Computed values

According to r²SCAN+rVV10 on rev-vdW-DF2 geometries, an ordered monolayer of the thiol C11H24OS (R-SH → RS* + ½ H2, R = 11-hydroxyundecyl) on bare (111)-oriented iridium surface (packing density 5.24 molecules/nm², 1 per supercell) (remark: not checked against measurements) has a Φ$_{bare}$ of 5.64 eV.

According to r²SCAN+rVV10 on rev-vdW-DF2 geometries, an ordered monolayer of the phosphonic acid C12H11O3P (R-PO(OH)2 → RPO3H* + ½ H2, R = biphenyl-4-yl) on bare (111)-oriented aluminum surface (packing density 4.15 molecules/nm², 2 per supercell) (remark: not checked against measurements) has a Φ$_{bare}$ of 4.17 eV.

At the rev-vdW-DF2 level, an ordered monolayer of the amine C8H19N (R-NH2 → RNH2*, R = octyl) on clean (110) facet of RuO$_2$ (packing density 3.4 molecules/nm², 2 per supercell) (remark: not checked against measurements; r2SCAN+rVV10's magnetism here may be an artefact) shows a Φ$_{bare}$ of 5.67 eV.

At the optB88-vdW on rev-vdW-DF2 geometries level, an ordered monolayer of the carboxylic acid C7H5F9O2 (R-COOH → RCOO* + ½ H2, R = 1H,1H,2H,2H-perfluorohexyl) on bare (111)-oriented silver surface (packing density 2.78 molecules/nm², 1 per supercell) (remark: not checked against measurements; noisy by about 0.05 eV) shows a Φ$_{bare}$ of 4.79 eV.